Computed values

Compound  System  Theory  Remark  Result
hydrogen-terminated 4H-SiC(0001) surface  reaction SiH4(g) + H* → SiH3* + H2(g) (exchange with a surface group; the molecule's Si atom gives one of its own H atoms to the leaving group, and takes the surface's) at a surface Si atom, 0.98 nm² supercell  r2SCAN+rVV10  not checked against measurements; the path's product lies well above the lowest  reaction energy with both reactants and products at infinite separation 1.84 eV; reaction energy ΔE, separated reactants → adsorbed products (before desorption) 1.81 eV; desorption energy of the gaseous product 0.03 eV
reaction SiH₂Cl₂* → SiHCl₂* + H* on Ru/Si-terminated CsCl-type RuSi(110) precovered with 14.4 Si per nm²  supercell area of 0.97 nm²  optB88-vdW//rev-vdW-DF2  not checked against measurements; the surface itself rearranges  reaction energy for separately adsorbed reactants and products -0.60 eV
Si(100)-(2×1), with one Cl on each dimer atom  etch step Cl(g) → Cl (on its neighbour Si), with the surface's Si-Si parted (the first reaction of Cl• near the Si-Si dimer bond of (*O)(*Si)(*SiCl)SiCl; O inserted in one of its back bonds), 1.18 nm² cell  rev-vdW-DF2//r2SCAN+rVV10  not checked against measurements; without the halogen atom's spin-orbit coupling  energy change from the separated reactants to the product -1.52 eV
otherwise clean 2×2-reconstructed InP(111)A  reaction C2H5* → H* + C2H4(g) (β-hydride elimination; the group's β H atom goes to a surface P atom that is bonded to its site) at two bonded surface atoms (In-C2H5 and bare P), 1.80 nm² supercell  r2SCAN+rVV10  not checked against measurements  reaction energy with products at infinite separation 0.95 eV; reaction energy, final state = products on the surface before desorption 0.69 eV; desorption energy of the gaseous product 0.26 eV
surface reaction RhO(hfac)(ads) → RhO(ads) + hfac(ads) on Rh(100)  hfac: hexafluoroacetylacetonate  optB88-vdW//rev-vdW-DF2  this method puts whole depositions too far uphill  reaction energy for separately adsorbed reactants and products 0.22 eV
the reaction HI* → H* + I* on Mo(110) precovered with 12.5 CO per nm²  1.12 nm² cell  r2SCAN+rVV10//rev-vdW-DF2  not checked against measurements  reaction energy for separately adsorbed reactants and products -1.97 eV
HI* → H* + I* on Cl-precovered Ir(111) (7.8 Cl/nm²)  supercell area of 1.03 nm²  optB88-vdW//rev-vdW-DF2  not checked against measurements; the layer rearranges into a higher form than its reference, and a lower one may exist; the search may have missed a lower arrangement of the layer  reaction energy for separately adsorbed reactants and products -0.76 eV
bond cleavage in AlH(CH₃)₂* yielding Al(CH₃)₂* and H* on the Al/Ni-terminated (110) facet of NiAl decorated with Ni adatoms at 22.4 nm⁻²  supercell area of 0.94 nm²  r2SCAN+rVV10//rev-vdW-DF2  this method puts whole depositions too far uphill; the surface itself rearranges; may include the slab's own magnetism; the program warned about an electronic state; the layer rearranges into a higher form than its reference, and a lower one may exist; an adsorbed state may be short-lived; it may split as it lands  reaction energy for separately adsorbed reactants and products -0.25 eV
otherwise uncovered AlN(101̄0)  reaction Al(CH3)2* + H* → AlCH3* + CH4(g) (elimination from an adsorbed fragment; the group's CH3 leaves with the other site's H) at two bonded surface atoms (Al-H and N-Al(CH3)2), cell area 1.23 nm²  HSE06-D3(BJ)//r2SCAN+rVV10  not checked against measurements; the surface rearranged as it relaxed  reaction energy ΔE with the products at infinite separation 1.23 eV; reaction energy excluding product desorption 0.79 eV; desorption energy of the gas-phase product 0.44 eV
the reaction AlI3* → AlI2* + I* on Al/Cu-terminated η2-CuAl(001) (axes b < c < a)  -  rev-vdW-DF2  this method puts whole depositions too far uphill  reaction energy for separately adsorbed reactants and products -0.08 eV
GeSe₂ in non-crystalline form  reaction Se-Se + HBr → Se-Br + H-Se of one molecule with one Se-Se bond, lowest of all such bonds tested  r2SCAN+rVV10  this method missed its lab check on reaction energies; a learned potential made the glass  ΔE_rxn (vs. free molecule + empty glass, negative = favourable) -0.13 eV
α-cristobalite SiO₂(101) surface with 4.9 single silanol groups/nm²  reaction O-SiH2(NHtBu)* + OH → O-SiH(NHtBu)* + H2O (hydrogen abstraction by a radical; following O-H* + SiH2(NHtBu)2 → O-SiH2(NHtBu)* + tBuNH2; the grafted Si is bonded to one O of the surface), cell area 1.63 nm²  HSE06-D3(BJ)//r2SCAN+rVV10  not checked against measurements  E_rxn (non-interacting reactants to non-interacting products) -1.28 eV; ΔE (separated reactants → adsorbed products, before desorption) -1.43 eV; desorption energy of the gas-phase product 0.16 eV